At the PW91 level, AgCu3As4S4 [Pm] (-3% biaxial strain in the (001) plane) shows a calculated band gap of 0.00 eV.
According to HSE06@PBE, a two-dimensional structure of GeBiSbTe4 (in-plane strain: +1%, biaxial) has a calculated band gap of 0.70 eV.
At the revPBE level, a two-dimensional structure of vanadium rhenium sulfide (VReS4) (uniaxial strain εxx = +1.5%, x ∥ shortest lattice vector) shows a calculated band gap of 1.04 eV.
At the HSE06@PBE level, zinc selenide (ZnSe) [P4_2/mnm, tetragonal] shows a calculated band gap of 2.48 eV. Measurements on ZnSe (F-43m) find a band gap of 2.7 eV (bulk).
According to HSE06@PBE, GeSi2N4 [P2_1/m, monoclinic] (-1% [010] uniaxial strain) has a calculated band gap of 5.32 eV.
According to PBE0@PBE, Sn3SiO8 [C2/m, monoclinic] (in the unit cell of Sn3GeO8) has a calculated band gap of 2.98 eV.
According to PBE, Cu2InAlO4 [P-3m1] (-1.5% uniaxial strain along [0001], other dimensions held) has a calculated band gap of 0.72 eV.
According to PBE, NaNbO3 [R3m] (+3.6% biaxial strain in the (11-20) plane) has a calculated band gap of 2.52 eV. As measured, unstrained NaNbO3 (perovskite, Pbcm) has a band gap of 3.3 eV.